DFT results

crystal  space group  system  functional  remark  result
monoclinic Ba2Cd2As3  C2/m, no. 12  neutral arsenic vacancy (V_As) (3-fold site), 42-atom cell  r2SCAN+D4  -  calculated widest gap near the Fermi level 0.312 eV; calculated gap between filled and empty levels 0.000 eV
tetragonal Co5Ga4Ge  P4/mmm, no. 123  (101) face, 11.1 Å film  r2SCAN  -  calculated band gap 0.00 eV
tetragonal Y2ScAu2  P4/mbm, no. 127  (101) face, 11.8 Å film  PBEsol  -  work function 3.30 eV
LT-TiPtGe  -  bismuth atom occupying a platinum lattice site (Bi_Pt), 12.5% Bi  mTASK  doubtful: the moment doesn't fit the electron count, so bands are partly filled on this k-mesh  net spin moment of the cell 3.889 μB; largest spin moment on one atom 0.987 μB